Calculated properties

[DFT (r2SCAN)] Cu3PS2Se2 (space group Pmn2_1, No. 31): computed widest gap near the Fermi level = 0.810 eV, computed gap between filled and empty levels = 0.810 eV
[hybrid DFT (HSE06)] InGeI3 (space group Cmcm, No. 63), thallium-for-indium substitution (TlIn), 1 in every 6 substituted: computed widest gap near the Fermi level = 2.320 eV, computed gap between filled and empty levels = 2.320 eV
[hybrid DFT (HSE06)] MgTiF6 (space group P-31c): computed widest gap near the Fermi level = 6.966 eV, computed gap between filled and empty levels = 6.966 eV
[LAK] ordered AlP0.25Sb0.75 (space group R3m, No. 160): computed widest gap near the Fermi level = 0.909 eV, computed gap between filled and empty levels = 0.909 eV
[LC-ωPBE+SOC] In3AlAs2Sb2 (space group Pmm2): computed widest gap near the Fermi level = 4.833 eV, computed gap between filled and empty levels = 4.833 eV
[DFT (r2SCAN)] GeO2 (space group Pna2_1, No. 33), neutral oxygen interstitial (O_i), 24 atoms per supercell: computed widest gap near the Fermi level = 3.319 eV, computed gap between filled and empty levels = 3.319 eV; vs experiment: undoped GeO2 (rutile, P42/mnm): band gap = 4.68 eV
[M05-2X] SnPb5S5Te (space group P3m1, No. 156), neutral antisite tin on the lead sublattice (SnPb) (site 5 of 5), 36 atoms per supercell: computed widest gap near the Fermi level = 1.955 eV, computed gap between filled and empty levels = 1.955 eV
[DFT-PBEsol] Al3GaP2As2 (space group Amm2, No. 38), neutral antisite phosphorus on the gallium sublattice (PGa), 32 atoms per supercell: computed widest gap near the Fermi level = 0.355 eV, computed gap between filled and empty levels = 0.000 eV